tin selenide (SnSe2), atomically thin sheet, on the lattice of ZrSe2; PBEsol; average distance from each atom to its closest neighbor: 2.694 Å; height difference Δz between the highest and lowest atoms: 3.217 Å; mean Sn-site bond distance (CN = 6): 2.694 Å
GeZnO2 (P4mm, no. 99); rVV10; lowest optical phonon frequency at Γ (imaginary shown as negative): -36.62 cm⁻¹
TiSO5 (Pnma, no. 62), +1.6% biaxial strain in the (100) plane, other dimensions held; PBE; average distance from each atom to its closest neighbor: 1.575 Å; minimum first-shell coordination distance d_min of S: 1.467 Å; longest S–X distance (X = first-shell neighbor): 1.498 Å
lead ruthenium oxide (PbRuO4) (Cmmm, no. 65), at 12 GPa; PBEsol; net magnetic moment μ: 0.00 μB per atom
trigonal BaSi2 (P-3m1, no. 164); LDA (remark: doubtful: it includes the strain energy of another functional's geometry); energy relative to the Pnma phase: -47.17 meV per atom
RbCoSiO4 (Pnma, no. 62); PBE+U; net magnetic moment μ: 0.00 μB per atom
HfZrGe2O8 (I-4); HSE06; calculated lowest direct band-gap energy E_dir: 5.878 eV
Li3CuB4C4 (P2/m); PBEsol0 (remark: doubtful: the step to a band edge, which was taken from another method's bands, may not hold here); calculated lowest direct band-gap energy E_dir: 1.375 eV
titanium niobium nitride (Ti4NbN5) (R-3m, no. 166), -1.6% uniaxial strain along [0001]; r²SCAN; electronic density of states near the Fermi level (within about 0.2 eV): 0.431 states/eV per atom; total energy per atom referenced to zero strain: 3.076 meV per atom; uniaxial tensile stress (negative in compression): -6.035 GPa
nickel indium oxide (NiIn2O4) (I4/mmm, no. 139); PBEsol (remark: doubtful); cell volume per atom: 11.2 Å3/atom
BaCaTi2O6 (P4/mmm), +0.5% uniaxial strain along [110]; r²SCAN; cell volume per atom: 12.2 Å3/atom
SbNbTe4 (Cmmm, no. 65); PBE; cell volume per atom: 34.9 Å3/atom
cadmium zinc oxide (CdZn2O3) (P3m1, no. 156); PET-OMAD-S (machine-learned potential); modulus of rigidity (Hill average): 29.18 GPa; VRH Young's modulus: 81.18 GPa; elastic modulus C11: 165.3 GPa; elastic modulus C12: 96.59 GPa; elastic modulus C13: 94.99 GPa; elastic modulus C33: 222.2 GPa
scandium indium oxide (ScInO3) (R32, no. 155); PBEsol; effective mass of electrons: 0.35 m0
B1 TiC, at 9 GPa; PBEsol; electronic density of states near the Fermi level (within about 0.2 eV): 0.146 states/eV per atom
cesium magnesium nickel fluoride (Cs3Mg2NiF9) (P6_3/mmc, no. 194); PBE+U; net magnetic moment μ: 0.13 μB per atom
MgZnSiGeO6 (R3, no. 146), -3% biaxial strain in the (0001) plane; PBE; ε_zz (z normal to the (0001) plane): 1.680 %
FeSeS (Pmn21), -1.2% biaxial strain in the (100) plane; PET-OMAD-S (machine-learned potential) (remark: without LO-TO splitting); ω_max(Γ): 417 cm⁻¹
Sn3SiO8 (R-3, no. 148), +1% uniaxial strain along [11-20]; mBJ; calculated lowest direct band-gap energy E_dir: 2.672 eV
CPb3 (Pm, no. 6); r2SCAN+rVV10; cell volume per atom: 28.6 Å3/atom
manganese indium gallium oxide (MnInGaO4) (R3m, no. 160), on the lattice of CuInGaO4; PBE; net magnetic moment μ: 0.70 μB per atom
high-temperature clinoenstatite (MgSiO3), +1% uniaxial strain along [010]; LDA; calculated band-gap energy: 4.54 eV [experiment: unstrained MgSiO3 (enstatite, Pbca): band gap = 8.8 eV (300 K, normal-incidence specular reflectance)]
HgZnSSe (R3m, no. 160); LDA; lowest optical phonon frequency at Γ (imaginary shown as negative): 31.10 cm⁻¹
Ge3Si3N8 (R3, no. 146); optB88-vdW (remark: doubtful: it includes the strain energy of another functional's geometry); E_form: -0.57 eV atom⁻¹